Computed values

silicon diffusing along a symmetric Σ3 (112)[1-10] tilt grain boundary in BCC molybdenum by RPBE (remark: the same calculation in r2SCAN missed its lab check) → E_segr vs the solute in its ground-state site in bulk Mo (<0 = bound) -0.18 eV
H diffusion along the coincidence interface of Mo(110) with Ti-terminated TiN(111), matched at 14:13 surface cells, rotated by 0.8°, TiN strained by 0.2% and -2.7% by RPBE (remark: the same calculation in r2SCAN missed its lab check; an idealized interface) → E_segr vs the solute in its ground-state site in bulk Mo (<0 = bound) -0.96 eV